Zn_Hf in 1T-HfTe2 in P-3m1, No. 164 (1 out of 9) was studied in HSE06, where its DOS within ~0.4 eV of EF equals 0.251 states/eV per atom.

Within r2SCAN+rVV10, neutral V_Sc in Sc2CoSi2 in P4/mbm, No. 127 (vs. pure elements, 30 atoms/cell) is found to have an E_f of 3.5 eV.

La3ScO6 in R-3, No. 148 was studied in r2SCAN+D3(BJ)-ATM, where its calculated largest gap near EF equals 4.538 eV and its calculated HOMO-LUMO gap equals 4.538 eV.

Within TM, UAu2Al2 in Cmme, No. 67 (remark: not the ground state; doubtful: it includes the strain energy of another functional's geometry) is found to have an E_f of -0.3 eV atom⁻¹.

Fe13Si2 in C2/m was studied in HSE06, where its net spin moment equals 2.3 Bohr magnetons per atom.

Within HSE06, an YNiIn2(001) slab in Cmcm, No. 63 (slab thickness = 7.3 Å) is found to have a calculated band gap Eg of 0.0 eV.

As_Ge in Mg2Co2Ge in C2/m, No. 12 (1 out of 6) was studied in PBEsol, where its substitution energy equals 0.0 eV.

Within r2SCAN+D3(BJ), a BaIrSnGe(100) slab in P4/nmm, No. 129 (slab thickness = 6.3 Å) is found to have an E_vac − EF of 2.8 eV.